Simulation summary

[r²SCAN] Cu₆MnTiSb₆F₄₂ [R3̄, #148] (remark: the magnetic order is undecided): largest site-resolved magnetic moment = 4.22 μ_B, saturation magnetization = 0.07 T, ferromagnetic stabilization energy relative to the lowest competing magnetic order = 0.0 meV per magnetic atom
[r2SCAN+rVV10] BiSnNb2S4 [P3m1]: density = 6.21 g/cm^3, energy relative to the most stable decomposition products = 94 meV/atom, crystal binding energy relative to isolated atoms = 4.89 eV atom⁻¹, DOS at the Fermi level = 0.54 per eV per atom
[r²SCAN] BaCeO3 [Pnma], (100) surface: surface energy per unit area = 0.91 J m-2
[r²SCAN] NdNiSb₂(101) surface [P4/nmm, #129] (remark: on (101), C next to Nd, Ni and Sb, O to Nd): energy barrier for dissociating gaseous CO on the surface (r²SCAN) = 0.25 eV, r²SCAN barrier height ΔE‡ for dissociating adsorbed CO = 1.96 eV, r2SCAN TS energy for CO dissociation relative to the gas-phase molecule and clean surface = 0.25 eV
[RPBE] Cu31Zn6Ga14 [R3m], (11-20) surface (remark: relaxed again to a volume 8% larger than its try's): Ead of H using RPBE = -0.16 eV
[HSE06+D3] Zn₉O₈(OH)F [Cm, #8]: calculated minimum direct band gap = 2.56 eV, density = 5.42 g/cm^3, energy relative to the most stable decomposition products = 48 meV/atom
[r²SCAN] Na₄Al₃Ge₃O₁₂(NO₂) [Cc, #9]: formation energy = -2.20 eV atom⁻¹
[the study of a defect (r2SCAN+rVV10, against HSE06's band edges)] As2Te3 [P21/c], interstitial H: ΔHf of the defect at EF = E_VBM + Eg/2 in its most favorable growth limit = 1.32 eV
[r²SCAN] NaTi₂SnB₃ [P3̄m1, #164]: surface energy weighted by Wulff facet area fractions = 0.74 J m-2, fraction of the Wulff shape covered by the predominant {hkl} family = 72 %, equilibrium crystal shape (ECS) flatness = 4.81, Wulff shape elongation = 1, sphericity Ψ of the equilibrium particle shape = 0.63, nanoparticle formation energy (size 5 nm) = -0.613 eV atom⁻¹
[r²SCAN] K₃SbO(001) surface [P1, #1] (remark: may be polar): surface energy per unit area = 0.28 J m-2
[r2SCAN+rVV10, against HSE06's band edges] ZnCrO₄ (zinc chromate) [I4̄, #82], substitutional P impurity at the Cr site: acceptor ionization energy = 2.22 eV, deepest defect level measured from the nearest band edge = 1.45 eV, defect capture barrier Eb (classical) = 0.09 eV
[HSE] Th₇Zr₃O₂₀ [P1̄, #2]: calculated band-gap energy = 5.85 eV
[r²SCAN] NaCaLa₃O₆ [R3̄c, #167]: volume = 15.2 Å^3/atom
[r²SCAN] KNa₇Ba₄Mg₄(PO₄)₈ [P1, #1]: rigidity modulus = 51 GPa, Young's modulus E = 128 GPa
[HSE] Ca2MgTeO6 [R3]: formation energy = -2.32 eV atom⁻¹
[r²SCAN] Nd₃BeAlSe₃S₄ [P6₃mc, #186]: rigidity modulus = 31 GPa, Young's modulus E = 79 GPa
[r²SCAN] Sc2MnAl3 [R-3m], (02-21) surface: surface energy per unit area = 1.57 J m-2
[r²SCAN] MgZnGa4Te8 [P-4]: density = 5.20 g/cm^3, energy relative to the most stable decomposition products = 3 meV/atom, crystal binding energy relative to isolated atoms = 2.87 eV atom⁻¹
[r²SCAN] NiIrSb₂ [P3̄m1, #164]: rigidity modulus = 57 GPa, Young's modulus E = 152 GPa
[PBEsol, with faces that a learned potential relaxed and DFT didn't] ScPdSn [F4̄3m, #216]: nanoparticle formation energy ΔEf at a size of 5 nm, using slab models relaxed only with a machine-learned interatomic potential = -0.607 eV atom⁻¹
[r2SCAN+rVV10] Sc₅Se₆S₂ [P2₁, #4] (remark: the magnetic order is undecided): net magnetization = 0.01 Bohr magnetons per atom
[r²SCAN] HoCoSn [Pnma], (101) surface (remark: on (101), nearest to Co): energy of dissociatively adsorbed CH₄ with adjacent fragments, using the r²SCAN functional = -0.18 eV
[r²SCAN] SrPb₂NdGaTi₃O₁₂ [P1, #1] (remark: 4f moments left out): net magnetization = 0.00 Bohr magnetons per atom
[the Wannier-Mott model (on r2SCAN's masses and permittivity)] cubic boron phosphide (remark: by the Wannier-Mott model): calculated binding energy of the exciton associated with the optical gap = 0.03 eV